Relaxed structures from a DFT study of these cases:
- a Ga dangling bond (backed by three N) with added NH2 near the interface of SiO2 on the polar faces of Al0.25Ga0.75N
- a Ga dangling bond (backed by three N) near the interface of SiO2 on the polar faces of Al0.25Ga0.75N

They can include metastable forms and reference structures, such as a clean host or a free molecule. Learned potentials proposed many of the starting structures, and made any amorphous part.

A periodic cell (Al20Ga59H7N76O73Si33, charge +2), relaxed in r2SCAN:
268
Lattice="11.4786 0 0 -0.4415 11.4701 0 0.8757 -0.6175 24.9292" pbc="T T T"
N 2.295 8.818 0.449
N 8.489 7.16 0.491
N 4.62 11.042 0.583
N 9.396 4.139 0.688
N 3.289 5.701 0.732
N 0.154 6.431 0.709
N 5.418 7.911 0.686
N 6.236 4.879 0.755
N 10.747 9.544 0.843
N 7.778 10.304 0.84
N 1.871 0.397 0.874
N 10.367 1.117 0.93
N 7.217 1.886 0.869
N 1.029 3.38 0.857
N 4.123 2.685 0.965
Ga 8.026 5.392 1.243
Ga 10.283 7.696 1.22
Ga 4.09 9.281 1.199
Ga 6.788 0.064 1.335
Ga 3.74 0.83 1.287
Ga 11.145 4.684 1.328
Ga 1.914 7.016 1.258
Ga 7.214 8.497 1.294
Al 1.044 10.047 1.266
Al 0.585 1.639 1.449
Ga 9.006 2.374 1.394
Ga 2.778 3.963 1.431
Al 5.013 6.158 1.374
Al 9.479 10.838 1.422
Ga 5.905 3.153 1.493
N 8.026 5.439 3.243
N 10.262 7.709 3.211
N 4.098 9.212 3.219
N 1.091 9.968 3.196
N 6.768 0.073 3.298
N 3.72 0.839 3.281
N 0.616 1.63 3.321
N 8.964 2.392 3.349
N 11.157 4.677 3.287
N 4.995 6.205 3.291
N 1.963 6.998 3.271
N 7.152 8.471 3.254
N 9.435 10.78 3.304
N 5.902 3.191 3.417
N 2.798 3.984 3.382
Al 5.418 7.982 3.846
Ga 10.772 9.488 3.844
Ga 1.941 0.313 3.851
Ga 10.31 1.108 3.908
Ga 4.118 2.632 3.925
Ga 1.011 3.42 3.927
Ga 9.376 4.197 3.909
Al 6.315 4.961 3.903
Al 3.251 5.737 3.903
Ga 0.146 6.471 3.851
Ga 8.504 7.211 3.881
Al 2.374 8.753 3.863
Ga 7.653 10.259 3.898
Ga 4.568 11.005 3.896
Ga 7.202 1.856 3.952
N 1.928 0.328 5.813
N 6.32 4.961 5.815
N 0.163 6.444 5.846
N 5.407 8.021 5.775
N 2.394 8.734 5.808
N 10.761 9.501 5.804
N 10.3 1.097 5.856
N 7.179 1.828 5.902
N 4.111 2.629 5.891
N 0.968 3.427 5.879
N 9.422 4.205 5.871
N 3.217 5.742 5.854
N 8.506 7.236 5.852
N 7.61 10.297 5.871
N 4.592 10.992 5.881
Ga 0.594 1.593 6.438
Ga 8.969 2.386 6.436
Ga 2.757 3.905 6.39
Al 11.157 4.692 6.427
Ga 5.034 6.248 6.443
Al 1.887 6.996 6.371
Ga 10.283 7.739 6.445
Al 4.133 9.246 6.438
Ga 1.036 10.024 6.431
Ga 9.416 10.766 6.428
Al 6.757 0.076 6.469
Ga 3.691 0.811 6.45
Ga 5.899 3.176 6.471
Ga 8.072 5.457 6.513
Ga 7.168 8.502 6.489
N 11.153 4.667 8.326
N 1.892 6.968 8.321
N 6.752 0.1 8.379
N 3.665 0.863 8.424
N 0.628 1.55 8.399
N 8.966 2.378 8.367
N 5.859 3.229 8.446
N 2.779 3.878 8.403
N 10.259 7.766 8.407
N 4.171 9.215 8.368
N 1.048 10.084 8.409
N 9.423 10.75 8.376
N 8.007 5.443 8.485
N 5.037 6.237 8.525
N 7.11 8.47 8.472
Ga 3.242 5.683 8.653
Al 4.134 2.636 8.885
Ga 0.077 6.456 8.936
Ga 2.37 8.779 8.901
Al 1.946 0.352 9.019
Ga 10.281 1.079 8.954
Ga 7.205 1.9 9.012
Ga 0.952 3.36 8.96
Ga 9.384 4.156 9.006
Ga 7.648 10.272 8.995
Ga 4.562 11.026 9.011
Ga 8.497 7.243 9.105
Ga 10.762 9.533 9.067
Al 6.304 4.943 9.16
Al 5.409 8.007 9.169
N 4.123 2.684 10.751
N 2.36 8.698 10.829
N 10.278 1.102 10.863
N 0.925 3.274 10.947
N 9.422 4.098 10.927
N 0.135 6.478 10.86
N 7.689 10.293 10.919
N 1.993 0.386 10.982
N 7.255 1.921 10.968
N 4.544 11.001 11.02
N 8.521 7.256 11.056
N 10.822 9.579 11.081
N 6.299 4.949 11.154
Al 1.809 7.025 11.24
N 5.337 8.072 11.187
Ga 2.693 3.686 11.341
Ga 6.803 0.115 11.521
Ga 3.811 0.942 11.494
Al 0.512 1.481 11.535
Ga 11.156 4.684 11.52
Al 9.021 2.359 11.562
Ga 5.859 3.086 11.612
N 3.131 5.805 11.645
Ga 1.167 10.054 11.589
Ga 9.421 10.826 11.558
Ga 8.179 5.419 11.673
Ga 7.224 8.568 11.709
Al 3.93 9.327 11.681
Ga 10.305 7.755 11.751
Ga 5.081 6.283 11.977
N 2.755 4.882 12.791
O 5.065 2.048 13.033
O 2.651 9.72 13.1
O 11.732 0.913 13.158
O 9.367 2.154 13.247
H 1.845 5.114 13.233
O 6.965 0.022 13.294
O 11.5 5.138 13.264
H 10.571 7.838 13.259
O 8.827 5.32 13.35
H 3.511 4.916 13.477
O 7.482 8.971 13.476
O 5.058 6.013 13.81
O 9.087 11.059 13.76
Si 10.331 1.089 13.973
Si 7.482 10.469 14.068
Si 10.18 5.266 14.213
Si 5.238 2.369 14.645
O 6.458 3.461 14.743
O 3.417 7.789 14.673
Si 3.019 9.35 14.705
O 4.351 10.223 14.87
O 3.757 2.923 15.034
Si 4.241 6.474 15.148
O 10.224 4.002 15.201
O 10.204 6.563 15.204
O 10.725 1.484 15.486
O 3.06 5.367 15.456
O 5.579 1.131 15.602
O 6.881 10.558 15.577
O 1.22 3.338 15.722
O 1.893 9.569 15.827
Si 2.754 3.829 15.932
O 7.835 5.617 15.865
Si 5.34 11.021 15.879
Si 11.133 2.979 16.03
Si 7.185 4.118 16.06
Si 9.026 6.681 16.305
O 5.135 6.724 16.487
O 8.684 8.269 16.511
O 8.181 3.043 16.742
O 10.944 9.678 16.655
O 5.958 4.338 17.1
Si 0.984 9.417 17.189
O 4.832 10.638 17.35
Si 9.5 9.4 17.362
O 3.093 3.714 17.474
O 10.671 3.073 17.581
O 8.624 10.741 17.621
Si 5.66 5.792 17.754
O 9.532 6.176 17.756
O 1.1 7.953 17.918
Si 9.113 2.966 18.086
O 1.456 10.561 18.252
O 7.001 6.275 18.547
Si 3.18 4.605 18.817
O 4.46 5.603 18.804
Si 5.366 -0.41 18.918
O 8.922 1.579 18.862
O 1.878 5.558 18.922
O 9.898 8.906 18.855
Si 8.486 0.035 18.956
Si 8.514 5.774 18.958
O 6.907 -0.041 19.131
O 8.643 4.16 19.086
O 4.498 0.945 19.151
Si 1.428 7.076 19.274
Si 1.688 -0.363 19.785
O 4.456 9.768 19.795
O 3.367 3.457 19.915
O 2.102 1.183 20.003
O 2.665 7.813 20.002
Si 3.577 1.87 20.137
Si 9.965 9.838 20.195
O 11.184 10.888 20.18
O 8.983 6.487 20.316
O 11.642 6.888 20.291
O 8.65 10.761 20.265
Si 3.288 9.12 20.723
O 2.136 10.252 20.827
Si 10.256 7.128 21.086
O 10.094 8.721 21.336
O 4.329 1.892 21.559
O 5.802 -0.259 22.077
O 3.657 8.669 22.248
Si 5.259 1.144 22.619
O 10.154 6.458 22.593
O 5.352 4.163 23.245
O 1.568 7.291 23.232
O 6.157 8.615 23.155
O 11.493 4.244 23.292
O 6.455 1.917 23.403
O 10.187 1.893 23.39
O 8.788 4.101 23.387
O 2.753 4.677 23.357
O 7.408 6.234 23.393
O 1.557 0.868 23.504
O 4.681 6.589 23.541
Si 2.704 8.364 23.544
Ga 6.026 10.353 23.508
O 8.209 -0.577 23.568
O 8.739 8.311 23.562
O 10.347 10.331 23.628
Ga 7.027 3.704 23.725
Ga 1.19 5.556 23.671
Si 8.968 6.725 23.673
O 1.995 9.84 23.688
O 4.149 0.61 23.761
Si 10.211 3.441 23.795
Si 4.204 5.055 23.849
Si 6.155 7.213 23.831
Ga 11.286 0.577 23.869
Si 2.719 -0.076 24.038
Si 8.869 9.838 23.993
H 8.051 1.244 24.771
H 1.94 2.755 24.76
H 11.568 9.021 24.75
H 5.093 2.124 24.88

A periodic cell (Al20Ga59H7N76O73Si33, charge +1, net moment 1 μB), relaxed in r2SCAN:
268
Lattice="11.4786 0 0 -0.4415 11.4701 0 0.8757 -0.6175 24.9292" pbc="T T T"
N 8.485 7.173 0.492
N 2.288 8.834 0.452
N 4.616 11.054 0.585
N 9.393 4.152 0.685
N 6.231 4.89 0.749
N 3.285 5.713 0.722
N 0.15 6.442 0.706
N 5.412 7.927 0.685
N 10.743 9.558 0.847
N 7.776 10.318 0.841
N 1.867 0.409 0.875
N 10.365 1.128 0.932
N 7.214 1.898 0.868
N 1.024 3.39 0.852
N 4.122 2.693 0.958
Ga 8.021 5.403 1.249
Ga 10.282 7.708 1.23
Ga 4.085 9.294 1.214
Ga 6.783 0.078 1.344
Ga 3.736 0.842 1.3
Ga 11.144 4.695 1.336
Ga 1.911 7.027 1.265
Ga 7.209 8.511 1.303
Al 1.04 10.06 1.282
Ga 9.002 2.386 1.399
Ga 2.775 3.972 1.427
Al 5.01 6.17 1.374
Al 9.476 10.85 1.434
Al 0.583 1.652 1.46
Ga 5.9 3.165 1.498
N 8.023 5.45 3.241
N 10.264 7.722 3.213
N 4.096 9.224 3.224
N 1.092 9.981 3.203
N 6.765 0.085 3.301
N 3.719 0.852 3.283
N 0.617 1.643 3.326
N 8.963 2.403 3.347
N 11.159 4.69 3.288
N 4.995 6.218 3.278
N 1.963 7.013 3.258
N 7.149 8.483 3.256
N 9.435 10.792 3.31
N 5.9 3.204 3.415
N 2.797 3.996 3.366
Ga 1.943 0.324 3.868
Ga 10.312 1.121 3.92
Ga 4.112 2.65 3.938
Ga 1.02 3.435 3.942
Ga 9.377 4.209 3.911
Al 6.308 4.977 3.914
Al 3.252 5.749 3.903
Ga 0.154 6.484 3.865
Ga 8.505 7.223 3.886
Al 5.414 7.987 3.861
Al 2.372 8.759 3.88
Ga 10.774 9.501 3.859
Ga 7.652 10.271 3.909
Ga 4.565 11.018 3.911
Ga 7.199 1.87 3.959
N 1.933 0.337 5.821
N 6.312 4.977 5.815
N 3.221 5.759 5.814
N 0.175 6.458 5.847
N 8.513 7.249 5.847
N 5.405 8.025 5.78
N 2.393 8.739 5.817
N 10.768 9.516 5.814
N 10.304 1.111 5.861
N 7.181 1.837 5.901
N 4.106 2.647 5.887
N 0.981 3.444 5.883
N 9.423 4.215 5.863
N 7.614 10.307 5.873
N 4.591 11.007 5.888
Ga 0.605 1.612 6.445
Ga 8.968 2.4 6.439
Ga 2.774 3.96 6.439
Al 11.161 4.706 6.427
Al 1.915 6.984 6.416
Ga 10.292 7.748 6.45
Al 4.132 9.253 6.444
Ga 9.42 10.778 6.438
Al 6.759 0.086 6.476
Ga 3.691 0.837 6.471
Ga 5.892 3.189 6.473
Ga 8.067 5.468 6.505
Ga 4.999 6.248 6.494
Ga 7.165 8.507 6.49
Ga 1.048 10.034 6.455
N 11.147 4.686 8.31
N 1.919 6.959 8.334
N 6.761 0.104 8.381
N 3.666 0.883 8.441
N 0.634 1.561 8.401
N 8.966 2.386 8.37
N 5.863 3.231 8.436
N 2.799 3.915 8.388
N 10.265 7.782 8.406
N 4.169 9.225 8.365
N 1.062 10.101 8.437
N 9.432 10.768 8.385
N 8.019 5.452 8.465
N 5.043 6.242 8.509
N 7.121 8.482 8.465
Ga 10.312 1.108 8.936
Al 4.121 2.673 8.912
Ga 0.984 3.392 8.948
Ga 0.099 6.47 8.925
Ga 2.373 8.762 8.916
Ga 7.196 1.908 9.014
Ga 9.391 4.17 9.001
Ga 3.259 5.683 9.015
Ga 7.657 10.278 9.006
Ga 4.564 11.031 9.005
Al 1.947 0.378 9.059
Al 6.313 4.953 9.129
Ga 8.504 7.245 9.096
Al 5.412 8.004 9.147
Ga 10.771 9.543 9.072
N 9.987 1.062 10.828
N 4.102 2.721 10.765
N 0.921 3.337 10.85
N 9.396 4.114 10.922
N 0.131 6.495 10.858
N 2.355 8.678 10.858
N 7.691 10.267 10.932
N 2.049 0.396 11.026
N 7.207 1.914 10.974
N 8.528 7.252 11.046
N 4.561 10.99 11.005
N 6.314 4.942 11.105
N 3.182 5.699 11.073
N 10.834 9.587 11.085
Al 1.852 6.951 11.188
N 5.325 8.061 11.15
Ga 6.808 0.095 11.523
Ga 3.874 0.97 11.451
Ga 2.718 3.87 11.484
Ga 11.161 4.685 11.464
Al 8.921 2.428 11.595
Ga 5.816 3.108 11.594
Ga 1.182 10.053 11.578
Ga 9.432 10.786 11.596
Ga 8.159 5.433 11.671
Ga 10.32 7.746 11.737
Ga 7.197 8.527 11.688
Al 3.938 9.32 11.665
Ga 4.98 6.215 11.817
Al 1.046 1.748 11.897
O 11.458 0.823 12.917
N 2.148 2.84 13.034
O 5.09 2.055 13.072
O 2.673 9.736 13.113
O 11.463 5.031 13.235
O 6.888 -0.096 13.3
O 9.207 2.152 13.284
H 10.54 7.834 13.252
O 8.781 5.264 13.364
O 7.47 8.879 13.468
H 1.481 3.416 13.556
O 4.99 5.991 13.639
H 2.826 2.511 13.713
O 9.007 11.016 13.771
Si 10.188 1.062 13.925
Si 7.431 10.369 14.063
Si 10.163 5.214 14.182
O 3.345 7.72 14.635
Si 5.303 2.313 14.681
Si 3.014 9.293 14.694
O 6.473 3.45 14.775
O 4.358 10.131 14.921
Si 4.173 6.361 14.982
O 3.831 2.769 15.222
O 10.241 3.977 15.219
O 3.005 5.237 15.241
O 10.2 6.525 15.168
O 10.752 1.445 15.386
O 5.695 1.055 15.595
O 6.884 10.438 15.59
O 1.243 3.224 15.745
O 1.893 9.54 15.827
Si 2.766 3.784 15.915
O 7.846 5.594 15.887
Si 5.361 10.943 15.895
Si 11.139 2.921 16.01
Si 7.206 4.093 16.082
O 5.076 6.565 16.348
Si 9.044 6.671 16.281
O 8.712 8.266 16.488
O 8.209 3.002 16.731
O 10.953 9.695 16.667
O 6.002 4.281 17.157
Si 0.994 9.413 17.19
Si 9.504 9.402 17.354
O 4.846 10.607 17.375
O 3.068 3.829 17.462
O 10.683 2.984 17.566
O 8.626 10.746 17.623
Si 5.652 5.773 17.687
O 9.554 6.192 17.743
O 1.092 7.954 17.934
Si 9.125 2.948 18.081
O 1.479 10.558 18.252
O 6.998 6.297 18.472
Si 3.197 4.658 18.827
O 4.474 5.658 18.779
Si 5.375 -0.419 18.933
O 8.914 1.583 18.889
Si 8.504 5.79 18.917
O 9.891 8.909 18.852
Si 8.49 0.035 18.963
O 8.657 4.174 19.045
O 1.888 5.584 18.997
O 6.914 -0.047 19.149
O 4.506 0.939 19.148
Si 1.411 7.099 19.304
Si 1.702 -0.342 19.774
O 4.467 9.766 19.818
O 3.417 3.473 19.883
O 2.102 1.214 19.963
O 2.627 7.859 20.038
Si 3.587 1.883 20.118
Si 9.972 9.84 20.19
O 11.201 10.881 20.168
O 8.95 6.498 20.289
O 11.61 6.893 20.293
O 8.664 10.769 20.27
Si 3.287 9.152 20.75
O 2.163 10.315 20.839
Si 10.22 7.13 21.077
O 10.079 8.724 21.332
O 4.318 1.894 21.551
O 5.799 -0.251 22.079
O 3.653 8.695 22.271
Si 5.249 1.15 22.616
O 10.12 6.458 22.579
O 6.159 8.629 23.149
O 5.349 4.181 23.232
O 1.564 7.304 23.232
O 11.482 4.267 23.284
O 2.751 4.693 23.342
O 6.442 1.93 23.394
O 10.194 1.908 23.383
O 8.779 4.101 23.38
O 7.4 6.249 23.396
O 1.552 0.88 23.499
O 4.676 6.605 23.537
Ga 6.019 10.364 23.518
O 8.203 -0.565 23.566
O 8.739 8.326 23.563
Si 2.693 8.38 23.561
O 10.339 10.347 23.618
Ga 7.018 3.716 23.729
Ga 1.188 5.566 23.677
Si 8.957 6.74 23.68
O 1.975 9.853 23.688
O 4.139 0.616 23.754
Si 10.206 3.455 23.794
Si 4.201 5.07 23.845
Si 6.148 7.23 23.833
Ga 11.284 0.59 23.877
Si 2.71 -0.066 24.042
Si 8.865 9.854 23.996
H 8.048 1.254 24.771
H 1.929 2.76 24.756
H 11.566 9.036 24.755
H 5.094 2.126 24.874

A periodic cell (Al20Ga59H7N76O73Si33), relaxed in r2SCAN:
268
Lattice="11.4786 0 0 -0.4415 11.4701 0 0.8757 -0.6175 24.9292" pbc="T T T"
N 2.283 8.843 0.448
N 8.478 7.181 0.492
N 4.6 11.071 0.585
N 9.386 4.16 0.693
N 6.223 4.896 0.749
N 3.277 5.72 0.729
N 0.143 6.45 0.709
N 5.405 7.934 0.693
N 10.741 9.569 0.843
N 7.764 10.325 0.841
N 1.869 0.425 0.854
N 10.357 1.136 0.934
N 7.208 1.906 0.869
N 1.018 3.398 0.852
N 4.117 2.697 0.95
Ga 10.277 7.717 1.233
Ga 4.077 9.304 1.215
Ga 6.772 0.086 1.347
Ga 3.727 0.852 1.316
Ga 11.139 4.703 1.342
Ga 8.012 5.41 1.255
Ga 1.903 7.037 1.27
Ga 7.203 8.516 1.309
Al 1.039 10.074 1.276
Ga 8.996 2.394 1.409
Ga 2.771 3.976 1.429
Al 5.003 6.176 1.381
Al 9.467 10.857 1.432
Al 0.579 1.659 1.456
Ga 5.893 3.173 1.5
N 8.019 5.451 3.249
N 10.262 7.724 3.215
N 4.093 9.229 3.226
N 1.09 9.988 3.199
N 6.759 0.09 3.303
N 3.712 0.857 3.291
N 0.615 1.646 3.324
N 11.158 4.692 3.292
N 4.992 6.22 3.285
N 1.96 7.015 3.262
N 7.146 8.486 3.261
N 9.431 10.796 3.308
N 8.959 2.406 3.355
N 5.894 3.207 3.416
N 2.795 3.998 3.366
Ga 1.937 0.33 3.883
Ga 10.311 1.124 3.928
Ga 9.378 4.212 3.926
Al 6.304 4.977 3.927
Al 3.249 5.749 3.914
Ga 0.152 6.484 3.878
Ga 8.502 7.224 3.894
Al 5.41 7.989 3.869
Al 2.369 8.763 3.884
Ga 10.77 9.504 3.861
Ga 7.647 10.276 3.914
Ga 4.559 11.023 3.921
Ga 7.194 1.875 3.97
Ga 4.108 2.656 3.952
Ga 1.019 3.437 3.952
N 1.929 0.338 5.833
N 6.31 4.97 5.828
N 3.221 5.753 5.822
N 5.402 8.023 5.787
N 2.393 8.735 5.817
N 10.766 9.512 5.812
N 10.307 1.111 5.865
N 7.176 1.839 5.909
N 4.101 2.649 5.895
N 0.986 3.444 5.888
N 9.431 4.213 5.876
N 0.178 6.451 5.858
N 8.514 7.245 5.85
N 7.611 10.309 5.875
N 4.585 11.008 5.893
Al 1.919 6.979 6.432
Ga 9.422 10.778 6.446
Al 6.755 0.086 6.485
Ga 3.69 0.843 6.491
Ga 0.604 1.619 6.474
Ga 8.969 2.396 6.456
Ga 5.882 3.184 6.503
Ga 2.773 3.957 6.471
Al 11.171 4.697 6.456
Ga 8.068 5.462 6.517
Ga 4.997 6.244 6.515
Ga 10.295 7.743 6.461
Ga 7.166 8.504 6.496
Al 4.129 9.253 6.456
Ga 1.047 10.027 6.46
N 11.171 4.666 8.342
N 1.929 6.948 8.343
N 6.753 0.101 8.383
N 0.638 1.57 8.42
N 8.966 2.378 8.378
N 2.805 3.912 8.417
N 10.273 7.768 8.411
N 4.168 9.226 8.374
N 1.062 10.083 8.429
N 9.433 10.76 8.385
N 3.666 0.887 8.458
N 5.848 3.218 8.465
N 8.024 5.438 8.47
N 5.046 6.237 8.523
N 7.126 8.473 8.463
Ga 0.112 6.46 8.948
Ga 2.373 8.749 8.935
Al 1.945 0.359 9.049
Ga 10.296 1.093 8.974
Ga 7.199 1.901 9.032
Al 4.106 2.674 8.984
Ga 1.016 3.386 9.033
Ga 9.402 4.159 9.018
Ga 7.654 10.275 9.001
Ga 4.558 11.034 9.029
Al 6.316 4.941 9.147
Ga 3.265 5.671 9.069
Ga 8.51 7.233 9.103
Ga 10.771 9.533 9.084
Al 5.416 8.004 9.155
N 4.07 2.723 10.847
N 10.286 1.104 10.881
N 9.417 4.092 10.932
N 0.147 6.481 10.873
N 2.358 8.666 10.875
N 7.69 10.28 10.915
N 1.975 0.378 10.997
N 7.25 1.902 10.98
N 0.975 3.305 10.974
N 8.536 7.231 11.043
N 4.533 11.011 11.023
N 6.322 4.916 11.101
N 3.194 5.688 11.104
N 5.341 8.076 11.141
N 10.824 9.572 11.087
Al 1.866 6.938 11.226
Ga 6.796 0.102 11.53
Ga 3.789 0.964 11.496
Al 0.528 1.53 11.541
Ga 11.17 4.67 11.5
Al 9.011 2.356 11.563
Ga 5.836 3.073 11.63
Ga 1.176 10.04 11.598
Ga 9.423 10.818 11.554
Ga 2.726 3.862 11.694
Ga 8.159 5.403 11.679
Ga 7.22 8.529 11.679
Al 3.941 9.324 11.669
Ga 5.006 6.216 11.811
Ga 10.321 7.736 11.752
O 5.145 2.005 13.085
O 2.651 9.814 13.096
O 11.725 1.004 13.189
O 6.972 -0.107 13.293
O 9.304 2.13 13.256
O 11.406 5.116 13.255
H 10.553 7.835 13.262
O 8.74 5.279 13.381
O 7.592 8.885 13.436
N 2.255 3.525 13.549
H 1.981 2.541 13.588
H 1.348 4.011 13.559
O 5.154 6.072 13.62
O 9.119 11.032 13.723
Si 10.3 1.094 13.975
Si 7.54 10.372 14.036
Si 10.111 5.23 14.216
O 3.477 7.817 14.495
Si 5.348 2.296 14.698
O 6.511 3.458 14.746
Si 3.049 9.355 14.663
Si 4.256 6.436 14.917
O 4.362 10.244 14.882
O 3.068 5.367 15.1
O 10.193 3.987 15.235
O 10.174 6.546 15.194
O 3.932 2.714 15.303
O 10.613 1.447 15.515
Si 2.719 3.8 15.527
O 5.851 1.062 15.609
O 6.959 10.396 15.553
O 1.169 3.182 15.758
O 1.931 9.492 15.819
O 7.831 5.624 15.893
Si 5.447 10.945 15.861
Si 11.092 2.934 16.055
Si 7.187 4.119 16.07
O 5.126 6.665 16.303
Si 9.021 6.691 16.307
O 8.71 8.289 16.515
O 10.975 9.683 16.658
O 8.166 3.039 16.768
O 2.965 4.025 17.149
O 5.968 4.33 17.116
Si 1.015 9.374 17.173
O 4.954 10.531 17.335
Si 9.525 9.419 17.36
O 10.63 3.049 17.616
Si 5.617 5.822 17.639
O 8.661 10.77 17.64
O 9.511 6.203 17.772
O 1.085 7.913 17.914
Si 9.076 2.984 18.114
O 1.51 10.509 18.239
O 6.948 6.323 18.481
Si 3.148 4.642 18.58
O 4.394 5.701 18.672
O 8.859 1.607 18.913
Si 8.446 5.811 18.935
O 9.917 8.924 18.857
Si 4.976 10.962 18.895
Si 8.508 0.043 18.981
O 1.846 5.526 18.991
O 4.53 0.837 19.078
O 8.594 4.197 19.093
O 6.941 -0.13 19.192
Si 1.392 7.041 19.281
O 3.471 3.401 19.57
Si 1.747 -0.366 19.751
O 4.486 9.677 19.776
O 2.144 1.19 19.919
Si 3.635 1.861 19.981
O 2.589 7.822 20.033
Si 10.01 9.851 20.195
O 11.252 10.871 20.175
O 8.902 6.534 20.304
O 11.58 6.864 20.273
O 8.72 10.803 20.287
Si 3.292 9.101 20.718
O 2.212 10.302 20.82
Si 10.203 7.133 21.065
O 10.099 8.729 21.337
O 4.374 1.943 21.422
O 5.754 -0.248 22.071
O 3.651 8.654 22.248
Si 5.23 1.189 22.55
O 10.107 6.462 22.575
O 5.33 4.177 23.248
O 1.54 7.327 23.248
O 6.141 8.649 23.176
O 6.441 1.94 23.341
O 11.473 4.274 23.295
O 10.172 1.92 23.391
O 8.77 4.117 23.39
O 2.738 4.712 23.35
O 7.388 6.26 23.399
O 1.522 0.887 23.495
O 4.674 6.609 23.546
Si 2.692 8.389 23.546
Ga 5.994 10.394 23.513
O 8.185 -0.556 23.566
O 8.727 8.333 23.56
O 10.321 10.355 23.624
O 4.097 0.711 23.692
Ga 7.007 3.715 23.721
Ga 1.174 5.584 23.678
Si 8.948 6.746 23.676
O 2.009 9.878 23.662
Si 10.195 3.466 23.802
Si 6.14 7.242 23.843
Ga 11.261 0.598 23.88
Si 4.19 5.079 23.855
Si 2.708 -0.034 24.017
Si 8.846 9.86 23.995
H 8.049 1.261 24.772
H 1.922 2.772 24.756
H 11.561 9.041 24.751
H 5.077 2.116 24.864
